According to PBEsol, Cl diffusion along the Σ13 (510)[001] STGB in bcc Mo (remark: the same calculation in r2SCAN missed its lab check) has an E_m(Cl_i) along [001], interstitial or interstitialcy of 1.12 eV.
At the LAK on r2SCAN geometries level, an O atom (bonded to 1 In and 3 Zn; 3.22 Å from the defect) at an O vacancy holding one H (charge +1; as H on metal; the missing O was bonded to 4 Zn; nearest metals Zn at 1.8 Å, Zn at 1.8 Å, Zn at 2.0 Å, Zn at 2.4 Å and Zn at 3.1 Å) in amorphous indium zinc oxide with an atomic In:Zn ratio of 1:2 (remark: such values missed their lab check; a learned potential made the glass) shows a ¹⁷O NMR quadrupolar coupling parameter C_Q of 3.24 MHz.
At the RPBE level, Mg grain-boundary diffusion in the (10-11)[1-210] symmetric tilt GB of HCP Ru (remark: the same calculation in r2SCAN missed its lab check) shows a solute segregation energy from the preferred site in bulk ruthenium (negative for binding) of -0.30 eV.
According to RPBE on r2SCAN geometries, an additional rhenium atom in the amorphous W50Si20N30 matrix (seeded in the largest open-volume sites and relaxed, site-averaged) (remark: the same calculation in r2SCAN missed its lab check; a learned potential made the glass; an estimate, as the glass settled further at some sites; a lower path may be missing; single hops understate the barrier to diffusion) has a solution energy at the transition state of the lowest-barrier hop (bulk Re reference) of 2.52 eV.
According to optB88-vdW//rev-vdW-DF2, SiF(CH3)3(a) → SiF(CH3)2(a) + CH3(a) on the platinum (111) surface (remark: the same calculation in rev-vdW-DF2 missed its lab check) has an activation energy from the adsorbed reactant of 1.06 eV and an apparent activation energy relative to the gas-phase reactant of 0.48 eV.
According to PBE0-D3(BJ)/SMD//B3LYP-D4 with no outer waters, the uptake of dissolved H4SiO4 by the aqueous [VO(H3SiO4)(OH)(H2O)3]⁺ cation to form [VO(H3SiO4)2(H2O)3]⁺ with loss of one H2O (ligand, in any protonation state: silicate) (remark: not checked against measurements, and ωB97M-V/SMD's mean absolute error on binding constants is 9.3 log units) has a decadic logarithm of K_eq at 25 °C of -0.2.
According to r2SCAN ΔSCF on r2SCAN+rVV10 geometries, a C atom (bonded to F and 2 C, and to Ta of the surface) of intact adsorbed hexafluorobutadiene on clean, distorted cubic TaN(100) surface (adsorbate coverage of 0.65 per nm²) (remark: not checked against measurements; the thin slab distorts; the surface is metastable, as it has a lower form; the slab is probably too thin, so it may be 0.4 eV off; at best metastable, as a reacted form is lower) has a core-level C 1s binding-energy shift (relative to C bonded to 2 C and F in gaseous C4F6, after adding the adsorbate-free surface's work function) of -3.99 eV, an initial-state part of the C 1s shift (relative to C bonded to 2 C and F in gaseous C4F6, after adding the adsorbate-free surface's work function) of -0.57 eV and a final-state (screening) part of the C 1s shift (relative to C bonded to 2 C and F in gaseous C4F6, after adding the adsorbate-free surface's work function) of -3.42 eV.
At the PBE0-D3(BJ)//ωB97X-D3(BJ) level, the gas-phase ion-pair formation e⁻ + PMe2(NEtMe) → PMe(NEtMe)⁺ + CH3⁻ + e⁻ (remark: not checked against measurements) shows a 0 K thermochemical limit for the reaction of 9.13 eV.
At the r2SCAN level, a vacant O site complexed with P at the Ge position in α-quartz germanium(IV) oxide (space group P3121, #152) (defect charge of -1) (remark: such values missed their lab check) shows an initial-state O 1s core-level shift ΔE_B with respect to the perfect crystal for the atom at 4.1 Å from the defect centre of -1.78 eV, an initial-state O 1s core-level shift ΔE_B with respect to the perfect crystal for the atom at 4.3 Å from the defect centre of -0.47 eV, an initial-state O 1s BE shift vs. pristine bulk (one atom at 4.5 Å from the defect center, lower-valued of 2 distinct environments there) of -1.84 eV, an initial-state O 1s core-level binding energy shift relative to the pristine crystal for an atom 4.5 Å from the defect center (higher value of 2 inequivalent site types at that distance) of -0.71 eV, an initial-state O 1s core-level shift ΔE_B with respect to the perfect crystal for the atom at 4.6 Å from the defect centre of -0.64 eV and an initial-state Ge 2p core-level binding-energy shift relative to the perfect crystal, averaged over 2 atoms 5.3 Å from the defect center of -0.97 eV.
At the PBEsol on r2SCAN geometries level, vacancy-assisted In migration in titanium(III) nitride (TiN) (space group Fm-3m, #225) (N-site substitutional–vacancy pair, vacancy also on the N site) (remark: not checked against measurements) shows a solute–vacancy binding enthalpy at 0 K (positive when the pair is bound) of 0.15 eV.
At the r2SCAN+rVV10//rev-vdW-DF2 level, Ir* on Ir(111) in the presence of 5.8 preadsorbed N* per nm² (1.03 nm² surface supercell) (remark: the same calculation in rev-vdW-DF2 missed its lab check on clean surfaces) shows a formation energy, Ir(s) reference of 2.05 eV and an adsorption energy penalty vs. the clean surface (positive = weaker binding) of 0.11 eV.
According to PBEsol, Ta at the coincidence interface of Ir(111) with cubic (3C) SiC(111) terminated by Si (one solute per 0.77 nm² of interface, lattice-matched at 4:3 surface cells with a 30° twist, mismatch strain of 1.9% and 1.9% taken up by SiC) (remark: not checked against measurements; an idealized interface, with no sites tried inside the SiC) has a segregation energy at the most stable site, relative to a substitutional site in bulk Ir (negative = favorable segregation) of -0.28 eV.
At the PBEsol level, the band of the symmetric Ge-H stretch of GeH3 bonded to Ge (one mode per cell) at the reacting site after the step Ge2H6(g) → GeH3* + GeH3* (at the two atoms of one dimer (bare Si and bare Ge)) on otherwise H-covered Si(001)-2×1 (2.4 nm² cell) (remark: not checked against measurements; the product may have lower forms; rough, from few k-points) shows an integrated IR absorption intensity per cell, summed over both in-plane polarisations of 34 km/mol.
At the r2SCAN+rVV10 level, the etch step (*Ge)(*Si)GeCl2 + H(g) → (*Ge)GeHCl2 + *Si• (H• breaking the Ge-Si back bond, from the Ge side; once the site has reacted with 1 Cl2) on Si0.5Ge0.5(100)(2×1) with two Cl per dimer (one on each atom) (at a site with one Ge that starts bonded to Cl at 2.18, Cl at 2.27, Si at 2.44 and Ge at 2.52 Å, whose 2.44 Å bond breaks, 1.22 nm² cell) (remark: includes the strain of a crowded layer; one random arrangement of the alloy) shows an out-of-plane dipole change per cell at the transition state (relative to the surface before reaction, positive outwards) of 0.01 e Å, a Hirshfeld charge on the reacting Si atom at the transition state of 0.00 e, a Hirshfeld charge on the reacting Ge atom at the transition state of 0.22 e, a Hirshfeld charge on the reacting H atom at the transition state of -0.01 e and a Δμ_⊥ per cell (initial surface → adsorbed products, outward positive) of 0.02 e Å.
At the r2SCAN with semicore states level, an In atom (bonded to 5 O at 2.07 to 2.20 Å) in amorphous indium zinc oxide with an atomic In:Zn ratio of 2:1 (non-defective cell, melt-quench realization 5) (remark: such values missed their lab check, which had only other elements; a learned potential made the glass) shows a C_Q(¹¹⁵In) of 191 MHz.
At the r2SCAN+rVV10 level, a shorted capacitor of polar (Pca21) Hf0.5Zr0.5O2 (001) between Ta-ended TaN(111) electrodes (8 cation planes thick, ordered alloy, rock-salt TaN strained to fit the film, abrupt single-domain model, polarization counted from cubic fluorite, with 1/2 O removed for each outermost cation at its top interface, polarized toward the top interface) (remark: not checked against measurements; an electrode reconstructed) shows a through-thickness electric field in the film (positive along P, negative against it) of -2.3 MV/cm.